Calculated properties

Q: What does r2SCAN+U give for CoMnO2 in R-3m, #166?
A: The largest site-resolved magnetic moment is 4.22 μB, the magnetisation μ0M is 0.00 T and the energy of the lowest non-ferromagnetic order relative to the ferromagnetic state is -64.6 meV per magnetic atom.

Q: What does PBE give for EuAu in Pm-3m, #221?
A: The largest site-resolved magnetic moment is 6.81 μB, the magnetisation μ0M is 1.59 T, the abs(P(EF)) is 38 % and the energy of the lowest non-ferromagnetic order relative to the ferromagnetic state is 3 meV per magnetic atom.

Q: What does r2SCAN+rVV10 give for Na2PdF4 in I4/mmm, #139?
A: The largest site-resolved magnetic moment is 0.07 μB.

Q: What does r2SCAN give for Ag3Ni2O4 in P63/mmc, #194 (remark: the magnetic order is undecided)?
A: The largest site-resolved magnetic moment is 0.97 μB, the magnetisation μ0M is 0.22 T, the abs(P(EF)) is 90 % and the energy of the lowest non-ferromagnetic order relative to the ferromagnetic state is 2 meV per magnetic atom.

Q: What does r2SCAN+U+rVV10 give for NiMnF6 in R-3, #148?
A: The largest site-resolved magnetic moment is 2.55 μB, the magnetisation μ0M is 0.66 T and the energy of the lowest non-ferromagnetic order relative to the ferromagnetic state is 3 meV per magnetic atom.
In experiments on NiMnF6 (R-3), the saturation moment per atom is 0.569 μB (LiSbF6 type, 4.2 K, magnetization vs 1/H).

Task: estimate the PBE result for VOBr in R-3.
Answer: largest site-resolved magnetic moment 1.46 μB, magnetisation μ0M 0.39 T and energy of the lowest non-ferromagnetic order relative to the ferromagnetic state 61 meV per magnetic atom

Task: estimate the r2SCAN+rVV10 result for Ni4S3Br2 in R-3m, #166.
Answer: largest site-resolved magnetic moment 1.37 μB and magnetisation μ0M 0.00 T

Q: What does r2SCAN+U give for MnFeGaO4 in Cm?
A: The largest site-resolved magnetic moment is 4.13 μB, the magnetisation μ0M is 0.00 T and the energy of the lowest non-ferromagnetic order relative to the ferromagnetic state is -123 meV per magnetic atom.
As measured, MnFeGaO4 (spinel, Fd-3m) has a saturation moment per atom of 0.0786 μB (slowly cooled).

Task: estimate the r2SCAN+U result for RbFe2F6 in Imm2, #44.
Answer: largest site-resolved magnetic moment 4.07 μB, magnetisation μ0M 0.09 T and energy of the lowest non-ferromagnetic order relative to the ferromagnetic state -81.7 meV per magnetic atom

Q: What does r2SCAN give for CuNi(OH)2F2 in Fdd2, #43?
A: The largest site-resolved magnetic moment is 1.64 μB, the magnetisation μ0M is 0.00 T and the energy of the lowest non-ferromagnetic order relative to the ferromagnetic state is -27 meV per magnetic atom.

Q: What does r2SCAN+U+rVV10 give for Rb2WBr6 in P4/mnc, #128?
A: The largest site-resolved magnetic moment is 1.40 μB, the magnetisation μ0M is 0.00 T and the energy of the lowest non-ferromagnetic order relative to the ferromagnetic state is -5 meV per magnetic atom.

Task: estimate the r2SCAN result for CaNi12 in I4/mmm.
Answer: largest site-resolved magnetic moment 0.82 μB, magnetisation μ0M 0.60 T, abs(P(EF)) 74 % and energy of the lowest non-ferromagnetic order relative to the ferromagnetic state 57 meV per magnetic atom